{"compound": "chromium hafnium zirconium nitride Cr3Hf2ZrN6", "space_group": "Amm2", "system": "shear strain of +4.5% between the [010] and [100] directions", "method": "PBEsol", "magnetization M [μB/atom]": 0.6}
{"compound": "Co2LaTaN4", "space_group": "I-4m2", "system": "at 6 GPa", "method": "WC", "magnetization M [μB/atom]": 0.6}